Simulation summary

When an Al_i center in Si (charge +2, spin 1/2, about Td symmetry, nucleus: Si with 4 Si at 2.36 to 2.43 Å and 1 Al at 2.77 Å, 2.77 Å from the atom with the most spin, mean of 6 alike) is calculated with HSE06, the Voronoi atomic spin population ρ is 0.018 electrons, the s contribution to the site's PAW-sphere spin magnetisation is 0.003 electrons, the l = 1 component of the spin population in the atom's PAW sphere is 0.002 electrons and the atomic d spin population ρd (PAW sphere) is 0.002 electrons.
We ran r2SCAN-D4//ωB97X-D3(BJ) on the gas-phase silylation reaction Ti(CH3)Cl3 + Si2H6 → Ti(SiH3)Cl3 + SiH3CH3 (remark: not checked against measurements) and found that its ΔH of reaction at 298 K is 12.3 kJ mol⁻¹.